| formula | space group | case | theory | remark | highest zone-center phonon [cm⁻¹] | expt. |
|---|---|---|---|---|---|---|
| Rh2PtNiAl4 intermetallic | R-3m, rhombohedral | - | PBEsol | without LO-TO splitting | 335 | - |
| BaCuZnIn | R3m | - | r2SCAN | without LO-TO splitting | 181 | - |
| SnZrGe2O8 | Imm2, orthorhombic | - | PET-MAD-S 1.6 (machine-learned potential) | without LO-TO splitting | 836 | - |
| HfAgNiCu intermetallic | Pmmm, orthorhombic | - | PBEsol | without LO-TO splitting | 215 | - |
| Hf2Pd intermetallic | I4/mmm, tetragonal | - | PET-OMAD-S (machine-learned potential) | without LO-TO splitting | 167 | - |
| iron platinum fluoride FePtF6 | R-3, rhombohedral | same cell size and shape as CuPtF6 | PBEsol | without LO-TO splitting | 532 | - |
| YV2Al4 intermetallic | I4/mmm, tetragonal | - | MACE-MPA-0 (machine-learned potential) | without LO-TO splitting | 325 | - |
| CuGaTe2 | P-4m2 | - | HSE06 | without LO-TO splitting | 229 | - |
| nickel aluminum silicide Ni2AlSi | Fm-3m, cubic | same cell size and shape as Ru2AlSi | r2SCAN | without LO-TO splitting | 265 | - |
| TiNH | F-43m, cubic | same cell size and shape as ZrNH | rev-vdW-DF2 | without LO-TO splitting | 861 | - |
| Ti2In intermetallic | Cmcm, orthorhombic | under biaxial strain of -0.75% in the (001) plane | r2SCAN | without LO-TO splitting | 280 | - |
| MgZn2S2Se | P3m1 | -1% biaxial strain in the (0001) plane | PBEsol | without LO-TO splitting | 361 | - |
| InAl3As4 | Amm2 | - | PBEsol | without LO-TO splitting | 362 | - |
| calcium aluminum fluoride CaAlF6 | Fm-3m, cubic | ε_[111] = +1.5%, uniaxial | PET-MAD-S 1.6 (machine-learned potential) | without LO-TO splitting | 602 | - |
| cesium silver iodide CsAgI2 | P4/nmm, tetragonal | - | r2SCAN | without LO-TO splitting | 129 | - |
| rock-salt NbC | Fm-3m, cubic | ε_[111] = +0.75%, uniaxial | MEAM (force field) | without LO-TO splitting | 532 | unstrained NbC (Fm-3m): zone-centre TO phonon = 17 THz, or 567 cm⁻¹ (zone-centre optical mode, TO and LO not distinguished) |